At the r2SCAN level, Sr2Ca2Bi2S (space group I4/mmm) shows a volume per atom of 34 A^3/atom.
According to r2SCAN, the (100) face of Ag5Cu2 (space group No. 12) (film thickness 9.5 Å) has a density of states within about 0.2 eV of the Fermi energy of 0.293 states/eV per atom.
At the optB88-vdW level, the (10-10) face of Ca3Pt2In3 (space group No. 189) (film thickness 6.4 Å) shows a calculated E_gap of 0.0 eV.
At the LDA level, HfTiW2As4 (space group No. 8) shows a density of states within about 0.4 eV of the Fermi energy of 0.438 states/eV per atom.
According to HISS, LaAgSeTe (space group No. 166) has a calculated lowest direct bandgap of 2.633 eV and a hole effective mass (harmonic mean over directions) of 0.671 m_e.
At the HISS+SOC level, the (100) face of BaAl2S4 (space group No. 125) (film thickness 15.3 Å) shows an E_vac − E_CBM of 2.3 eV.
At the PBEsol level, the (010) surface of Cu2GeS2Se (space group Imm2) (11.2 Å film) shows a surface energy of 0.4 J/m^2.
At the HSE06 level, the (100) face of FeCuO (space group No. 129) (film thickness 11.3 Å) (remark: not the ground state) shows a vacuum work function of 3.7 eV.
At the MACE-MPA-0 (machine-learned potential) level, Cu8As (space group No. 139) shows a lowest q = 0 optical phonon frequency ν_opt (minus sign if imaginary) of 107.3 1/cm.
According to r2SCAN, a (001) film of Ti3Ni (about 8 Å thick) has a vacuum work function of 4.0 eV.
At the PBEsol level, a neutral O interstitial defect in Ga6AlAsSb6 (space group No. 160) (relative to the pure elements, supercell of 42 atoms) shows a ΔEf of -2.7 eV.
According to HSE06, Sc2SbBi (space group P63/mmc) has a density of states within about 0.4 eV of the Fermi energy of 0.158 states/eV per atom, an isotropic shear modulus μ (Hill approximation) of 40.50 GPa, a polycrystalline Young's modulus (Hill) of 101.4 GPa, an elastic stiffness constant C11 of 108.9 GPa, an elastic stiffness constant C12 of 42.45 GPa and an elastic stiffness constant C13 of 49.30 GPa.
According to r2SCAN, a neutral In antisite on the Sb site (site 1 of 3) in In3Al4As4Sb3 (space group No. 8) (supercell size: 42 atoms) has an average outward breathing displacement of the defect's nearest neighbours of -0.005 Å and a maximum host-atom displacement of 0.089 Å.
At the HSE06 level, the (110) face of AgGaOS (space group No. 14) (film thickness 9.2 Å) shows an E_vac − E_CBM of 3.8 eV.
According to r²SCAN+SOC, a neutral Pd interstitial in PtPd3In4 (space group R3) (32-atom cell) has a density of states within about 0.4 eV of the Fermi energy of 0.286 states/eV per atom.
At the r2SCAN level, ReAu5 (space group No. 38) shows a volume per atom of 17 A^3/atom.
At the r2SCAN level, a substitutional P impurity at the S site in MgHgZn2S4 (space group No. 121) (1 out of 16) shows an a-axis lattice constant of 5.511 Å, a length of lattice vector c of 11.49 Å, a doped-site bond distance d_avg, averaged over the 4 nearest neighbours of 2.407 Å and a change in cell volume per atom of 0.133 %.
According to PBEsol, SrCaRuCuO6 (space group No. 146) has a largest local spin magnetic moment μ_spin of 1.080 μB.
At the PBEsol+D3(BJ) level, a neutral native Sn interstitial in ZnSnSi2O7 (space group No. 15) (relative to the pure elements, supercell of 44 atoms) (remark: doubtful: it includes the strain energy of another functional's geometry) shows a ΔEf of 3.6 eV.
According to mBEEF, a substitutional As impurity at the Te site (site 1 of 4) in MgBeCd2Te4 (space group No. 1) (1 out of 16) (remark: doubtful: it includes the strain energy of another functional's geometry) has a substitution energy E_sub of 1.7 eV.
According to GW (G0W0@HSE06), a substitutional Si impurity at the Ni site in Ni2GeO4 (space group No. 227) (1 out of 8) has a calculated maximum gap around the Fermi energy of 2.469 eV and a calculated energy of the lowest unoccupied state relative to the highest occupied state of 2.469 eV.
According to HISS, the (010) face of Ba2ZnAsSb (space group No. 11) (film thickness 11.5 Å) has an E_vac − E_CBM of 2.7 eV.
According to LDA, a neutral Sb antisite on the Ga site (site 1 of 3) in InGa3Al2Sb6 (space group No. 5) (relative to the pure elements, supercell of 36 atoms) (remark: doubtful: it includes the strain energy of another functional's geometry) has a ΔEf of 1.4 eV.
At the optB88-vdW level, a substitutional Ga impurity at the In site (12-fold site) in BaPt4In6 (space group No. 187) (1 out of 18) shows a density of states within about 0.4 eV of the Fermi energy of 0.361 states/eV per atom.
At the r²SCAN+SOC level, the neutral Pt vacancy (11-fold site) in LaPt6Ga4 (space group No. 187) (relative to the pure elements, supercell of 33 atoms) (remark: doubtful: it includes the strain energy of another functional's geometry) shows a ΔEf of 1.3 eV.
At the MACE-MPA-0 (machine-learned potential) level, the neutral Pd vacancy in FePtPdCu (space group No. 119) (relative to the pure elements, supercell of 32 atoms) shows a ΔEf of 1.6 eV.
At the LDA level, a neutral Au antisite on the Ru site in Nb6RuAu (space group No. 200) (relative to the pure elements, supercell of 32 atoms) (remark: doubtful: it includes the strain energy of another functional's geometry) shows a ΔEf of 0.1 eV.
At the HSE06 level, a neutral Ir-on-Al antisite (next to 6 Al, 4 Cu and 3 Ir) in IrAgCu2Al4 (space group P3m1) (32-atom cell, from the pure elements) (remark: doubtful: it includes the strain energy of another functional's geometry) shows a ΔEf of 1.4 eV.
According to LDA+SOC, Ag substituting for Co in C15 TiCo2 (space group Fd-3m) (1 in 16) has a density of states within about 0.4 eV of the Fermi energy of 1.441 states/eV per atom.
At the r2SCAN level, a slab cut parallel to the (001) plane of NiPt (approx. thickness 8 Å, Co instead of the outermost Ni) shows a magnetic moment per atom of 1.0 μ_B/atom.
According to LDA, a substitutional Zr impurity at the Y site (next to 3 As and 3 Te) in Y3AsTe2 (space group No. 164) (1 out of 12) (remark: doubtful: it includes the strain energy of another functional's geometry) has a substitution energy E_sub of 1.5 eV.
At the LDA level, a substitutional Au impurity at the Mg site in NaMgIrH6 (space group No. 216) (1 out of 4) shows a calculated maximum gap around the Fermi energy of 2.503 eV and a calculated energy of the lowest unoccupied state relative to the highest occupied state of 0.000 eV.